compound; space group; case; method; result
K2Li3I5; C2/m; +5.4% shear strain between [001] and [010]; PBEsol; "strain-induced change in total energy 2.237 meV per atom; shear stress 0.397 GPa"
PtSiTi; F-43m; +1% biaxial strain in the (001) plane, other dimensions held; PET-MAD-S 1.6 (machine-learned potential); "strain-induced change in total energy 4.019 meV per atom; avg. in-plane stress (+ = tension) 3.808 GPa"
SnCl2; C2/m; +1.2% biaxial strain in the (100) plane; rVV10; "strain-induced change in total energy 0.592 meV per atom; avg. in-plane stress (+ = tension) 0.296 GPa"
Mo2O8Zr; C2/c; +2% uniaxial strain along [100]; PBEsol; "strain-induced change in total energy 1.389 meV per atom; σ_uniaxial (tensile > 0) 1.754 GPa"
MnNi4Pt; Cmmm; +1.5% uniaxial strain along [100]; SevenNet-l3i5 (machine-learned potential); "strain-induced change in total energy 1.123 meV per atom; σ_uniaxial (tensile > 0) 2.046 GPa"
BiGaO3; Pcca; +0.75% biaxial strain in the (010) plane; r²SCAN; "strain-induced change in total energy 0.602 meV per atom; avg. in-plane stress (+ = tension) 0.908 GPa"
Br2Cl4Rb2Ti; I4/mmm; +2.4% biaxial strain in the (001) plane; PET-OMat-S+D3(BJ) (machine-learned potential); "strain-induced change in total energy 1.700 meV per atom; avg. in-plane stress (+ = tension) 0.366 GPa"
CuInMgS4Zn; I-4; +2.25% shear strain between [001] and [110]; PBEsol; "strain-induced change in total energy 1.204 meV per atom; shear stress 0.825 GPa"
wurtz-stannite Cu2MgSe4Si; -; -1.2% uniaxial strain along [010]; MACE-MPA-0 (machine-learned potential); "strain-induced change in total energy 0.546 meV per atom; σ_uniaxial (tensile > 0) -0.640 GPa"
Au; -; +3% uniaxial strain along [110]; MACE-MPA-0 (machine-learned potential); "strain-induced change in total energy 2.225 meV per atom; σ_uniaxial (tensile > 0) 1.153 GPa"
zinc-blende CdTe; F-43m; +3% uniaxial strain along [110]; r²SCAN+D4; "strain-induced change in total energy 3.678 meV per atom; σ_uniaxial (tensile > 0) 1.125 GPa"
ordered SrTa0.5Nb0.5F7; Pm; +1.5% biaxial strain in the (001) plane, other dimensions held; PBEsol; "strain-induced change in total energy 2.065 meV per atom; avg. in-plane stress (+ = tension) 1.596 GPa"
CsAlS2; C2/c; +1.6% uniaxial strain along [010]; PBEsol; "strain-induced change in total energy 0.432 meV per atom; σ_uniaxial (tensile > 0) 0.285 GPa"
Ca2Ti2SnSiO10; C2; +2.25% biaxial strain in the (010) plane; PET-OMAD-S (machine-learned potential); "strain-induced change in total energy 6.684 meV per atom; avg. in-plane stress (+ = tension) 3.712 GPa"
ordered Sn0.125Si0.875; R3; +4.5% biaxial strain in the (0001) plane, other dimensions held; MACE-MPA-0 (machine-learned potential); "strain-induced change in total energy 34.36 meV per atom; avg. in-plane stress (+ = tension) 5.713 GPa"
B19 TiAu; Pmma; +0.5% biaxial strain in the (001) plane; PET-OMat-S (machine-learned potential); "strain-induced change in total energy 0.473 meV per atom; avg. in-plane stress (+ = tension) 0.906 GPa"